Relaxed structures from a DFT study of Si on Sb's site next to interstitial H in GaSb (F-43m)

They can include metastable forms, forms that only their symmetry keeps from distorting, and reference structures, such as a clean host or a free molecule. Many lattices were held, and may come from another functional. Learned potentials proposed many of the starting structures, and made any amorphous part.

A supercell with the defect (32 Ga, 1 H, 31 Sb and 1 Si atoms), relaxed in r2SCAN:
65
Lattice="0.0002 0 -12.2639 12.2651 0 -0.0002 0 -12.2653 0" pbc="T T T"
Ga 6.132 -12.25 -12.255
Ga 3.08 -9.2 -12.251
Ga 9.193 -3.039 -12.254
Ga 0.032 -6.138 -12.25
Sb 1.552 -4.565 -10.752
Sb 10.766 -1.519 -10.757
Sb 1.532 -10.737 -10.738
Sb 7.676 -10.727 -10.726
Sb 4.606 -7.656 -10.725
Sb 10.738 -7.661 -10.729
Sb 7.667 -4.593 -10.731
Sb 4.593 -1.526 -10.738
Ga 3.075 -12.251 -9.199
Ga 0.003 -9.206 -9.207
Ga 6.135 -9.196 -9.196
Ga 3.063 -6.117 -9.207
Ga 9.197 -6.13 -9.2
Ga 6.122 -3.061 -9.208
Ga 12.261 -3.069 -9.21
Ga 9.214 -0.004 -9.211
Sb 4.604 -10.727 -7.656
Sb 10.735 -10.732 -7.666
Sb 1.542 -7.68 -7.676
Sb 7.667 -7.664 -7.663
Sb 4.599 -4.592 -7.663
Sb 10.734 -4.6 -7.668
Sb 1.533 -1.531 -7.678
Sb 7.651 -1.523 -7.679
Ga 12.26 -6.161 -6.156
Ga 9.175 -3.069 -6.157
Ga 0.032 -12.243 -6.14
Ga 3.066 -9.206 -6.115
Ga 9.197 -9.201 -6.133
Ga 6.131 -6.129 -6.133
Ga 3.074 -3.039 -6.138
Ga 6.118 -0.004 -6.116
Sb 1.562 -10.757 -4.561
Sb 7.665 -10.732 -4.596
Sb 4.601 -7.66 -4.593
Sb 10.736 -7.678 -4.595
Sb 1.567 -4.643 -4.635
Sb 7.664 -4.599 -4.597
Sb 4.573 -1.52 -4.565
Sb 10.689 -1.481 -4.643
Ga 12.044 -3.271 -3.286
Ga 0.001 -9.217 -3.065
Ga 6.124 -9.205 -3.063
Ga 9.176 -6.16 -3.072
Ga 6.121 -3.069 -3.07
Ga 9.19 -12.243 -3.035
Ga 3.079 -6.138 -3.034
Ga 3.005 -0.071 -2.953
H 0.826 -2.28 -2.243
Sb 10.77 -10.758 -1.505
Sb 4.593 -10.736 -1.534
Sb 1.537 -7.682 -1.528
Sb 7.655 -7.679 -1.525
Sb 4.578 -4.565 -1.515
Sb 10.695 -4.643 -1.498
Sb 7.652 -1.531 -1.533
Si 1.716 -1.359 -1.352
Ga 3.003 -2.961 -0.064
Ga 0.113 -0.072 -0.062
Ga 9.216 -9.205 -0.001
Ga 6.123 -6.116 -0.004

A supercell with the defect (32 Ga, 1 H, 31 Sb and 1 Si atoms), relaxed in HSE06:
65
Lattice="0.0002 0 -12.2639 12.2651 0 -0.0002 0 -12.2653 0" pbc="T T T"
Ga 6.132 -12.251 -12.253
Ga 0.033 -6.14 -12.25
Ga 9.192 -3.039 -12.255
Ga 3.081 -9.2 -12.25
Sb 1.552 -4.566 -10.751
Sb 10.765 -1.518 -10.757
Sb 1.533 -10.735 -10.736
Sb 7.676 -10.726 -10.726
Sb 4.605 -7.655 -10.725
Sb 10.738 -7.661 -10.73
Sb 7.667 -4.592 -10.732
Sb 4.595 -1.526 -10.735
Ga 3.077 -12.251 -9.199
Ga 0.003 -9.206 -9.206
Ga 6.135 -9.196 -9.195
Ga 3.063 -6.116 -9.206
Ga 9.197 -6.13 -9.201
Ga 6.123 -3.061 -9.207
Ga 12.26 -3.07 -9.211
Ga 9.215 -0.004 -9.211
Sb 4.604 -10.726 -7.655
Sb 10.735 -10.732 -7.666
Sb 1.542 -7.68 -7.676
Sb 7.667 -7.663 -7.663
Sb 4.599 -4.592 -7.663
Sb 10.733 -4.599 -7.668
Sb 1.533 -1.531 -7.68
Sb 7.652 -1.522 -7.679
Ga 12.259 -6.162 -6.157
Ga 9.174 -3.069 -6.157
Ga 0.033 -12.244 -6.141
Ga 3.066 -9.206 -6.114
Ga 9.198 -9.202 -6.133
Ga 6.13 -6.13 -6.133
Ga 3.075 -3.038 -6.139
Ga 6.12 -0.004 -6.116
Sb 1.561 -10.757 -4.563
Sb 7.665 -10.732 -4.596
Sb 4.601 -7.66 -4.593
Sb 10.735 -7.677 -4.596
Sb 1.567 -4.645 -4.639
Sb 7.663 -4.599 -4.597
Sb 4.574 -1.518 -4.567
Sb 10.687 -1.483 -4.645
Ga 12.04 -3.277 -3.29
Ga 0 -9.218 -3.066
Ga 6.125 -9.205 -3.063
Ga 9.174 -6.162 -3.072
Ga 6.119 -3.069 -3.071
Ga 9.19 -12.245 -3.034
Ga 3.08 -6.139 -3.033
Ga 3.009 -0.067 -2.955
H 0.83 -2.28 -2.238
Sb 10.768 -10.757 -1.506
Sb 4.594 -10.735 -1.533
Sb 1.537 -7.682 -1.53
Sb 7.654 -7.679 -1.524
Sb 4.579 -4.566 -1.514
Sb 10.692 -4.645 -1.499
Sb 7.651 -1.531 -1.534
Si 1.717 -1.357 -1.351
Ga 3.007 -2.963 -0.059
Ga 0.111 -0.067 -0.058
Ga 9.216 -9.206 -0.001
Ga 6.124 -6.117 -0.003

A supercell with the defect (32 Ga, 1 H, 31 Sb and 1 Si atoms), relaxed in PBEsol:
65
Lattice="0.0002 0 -12.2639 12.2651 0 -0.0002 0 -12.2653 0" pbc="T T T"
Ga 6.133 -12.249 -12.254
Ga 0.035 -6.139 -12.252
Ga 9.192 -3.038 -12.257
Ga 3.082 -9.198 -12.248
Sb 1.553 -4.566 -10.751
Sb 10.766 -1.519 -10.759
Sb 1.533 -10.735 -10.739
Sb 7.677 -10.726 -10.726
Sb 4.606 -7.654 -10.723
Sb 10.738 -7.659 -10.73
Sb 7.668 -4.59 -10.732
Sb 4.593 -1.523 -10.737
Ga 3.076 -12.249 -9.198
Ga 0.003 -9.206 -9.207
Ga 6.135 -9.196 -9.195
Ga 3.063 -6.116 -9.204
Ga 9.197 -6.129 -9.2
Ga 6.122 -3.061 -9.209
Ga 12.259 -3.072 -9.211
Ga 9.216 -0.005 -9.212
Sb 4.604 -10.726 -7.654
Sb 10.734 -10.732 -7.667
Sb 1.542 -7.681 -7.677
Sb 7.667 -7.664 -7.664
Sb 4.598 -4.59 -7.662
Sb 10.733 -4.601 -7.667
Sb 1.531 -1.531 -7.683
Sb 7.65 -1.521 -7.681
Ga 12.259 -6.163 -6.156
Ga 9.173 -3.069 -6.157
Ga 0.034 -12.242 -6.142
Ga 3.067 -9.205 -6.113
Ga 9.198 -9.201 -6.133
Ga 6.13 -6.129 -6.134
Ga 3.073 -3.037 -6.138
Ga 6.12 -0.004 -6.116
Sb 1.565 -10.759 -4.561
Sb 7.664 -10.731 -4.597
Sb 4.601 -7.658 -4.592
Sb 10.736 -7.679 -4.595
Sb 1.568 -4.646 -4.639
Sb 7.664 -4.6 -4.597
Sb 4.572 -1.518 -4.566
Sb 10.683 -1.476 -4.648
Ga 12.036 -3.275 -3.295
Ga 0 -9.222 -3.066
Ga 6.124 -9.206 -3.063
Ga 9.174 -6.163 -3.072
Ga 6.119 -3.071 -3.072
Ga 9.189 -12.243 -3.033
Ga 3.078 -6.138 -3.031
Ga 3.01 -0.069 -2.952
H 0.826 -2.288 -2.242
Sb 10.77 -10.759 -1.501
Sb 4.592 -10.735 -1.533
Sb 1.536 -7.685 -1.53
Sb 7.654 -7.681 -1.524
Sb 4.579 -4.566 -1.513
Sb 10.692 -4.646 -1.499
Sb 7.648 -1.531 -1.535
Si 1.726 -1.351 -1.342
Ga 3.007 -2.964 -0.059
Ga 0.114 -0.071 -0.058
Ga 9.218 -9.205 0
Ga 6.126 -6.117 -0.003

A supercell with the defect (32 Ga, 1 H, 31 Sb and 1 Si atoms), relaxed in RPBE:
65
Lattice="0.0002 0 -12.2639 12.2651 0 -0.0002 0 -12.2653 0" pbc="T T T"
Ga 6.131 -12.247 -12.254
Ga 9.22 -9.201 -12.26
Ga 0.041 -6.14 -12.251
Ga 9.19 -3.031 -12.256
Ga 3.083 -9.201 -12.247
Sb 1.558 -4.565 -10.752
Sb 10.766 -1.515 -10.758
Sb 1.53 -10.74 -10.743
Sb 7.678 -10.726 -10.726
Sb 4.607 -7.653 -10.723
Sb 10.739 -7.653 -10.727
Sb 7.67 -4.591 -10.732
Sb 4.59 -1.524 -10.74
Ga 3.075 -12.248 -9.199
Ga -0.001 -9.21 -9.212
Ga 6.135 -9.198 -9.195
Ga 3.064 -6.116 -9.202
Ga 9.197 -6.125 -9.195
Ga 6.118 -3.063 -9.214
Ga 12.255 -3.076 -9.214
Ga 9.216 -0.004 -9.209
Sb 4.604 -10.726 -7.653
Sb 10.734 -10.73 -7.663
Sb 1.541 -7.686 -7.68
Sb 7.667 -7.664 -7.664
Sb 4.599 -4.59 -7.66
Sb 10.735 -4.598 -7.66
Sb 1.529 -1.533 -7.687
Sb 7.647 -1.523 -7.684
Ga 0.001 -6.162 -6.156
Ga 9.175 -3.059 -6.155
Ga 0.041 -12.239 -6.144
Ga 3.069 -9.201 -6.112
Ga 9.201 -9.195 -6.131
Ga 6.136 -6.125 -6.133
Ga 3.075 -3.031 -6.14
Ga 6.122 -0.003 -6.115
Sb 1.571 -10.759 -4.56
Sb 7.668 -10.73 -4.598
Sb 4.603 -7.653 -4.592
Sb 10.739 -7.673 -4.592
Sb 1.577 -4.646 -4.638
Sb 7.671 -4.599 -4.596
Sb 4.573 -1.514 -4.565
Sb 10.685 -1.464 -4.645
Ga 12.027 -3.284 -3.304
Ga 6.119 -9.21 -3.067
Ga 12.262 -9.225 -3.069
Ga 9.175 -6.162 -3.064
Ga 6.116 -3.075 -3.076
Ga 9.186 -12.238 -3.024
Ga 3.08 -6.14 -3.025
Ga 3 -0.08 -2.95
H 0.825 -2.293 -2.243
Sb 10.771 -10.758 -1.495
Sb 4.587 -10.74 -1.537
Sb 1.535 -7.691 -1.531
Sb 7.651 -7.686 -1.525
Sb 4.578 -4.565 -1.508
Sb 10.693 -4.646 -1.49
Sb 7.643 -1.533 -1.537
Si 1.712 -1.367 -1.355
Ga 3 -2.96 -0.066
Ga 0.116 -0.081 -0.067
Ga 6.128 -6.117 -0.003
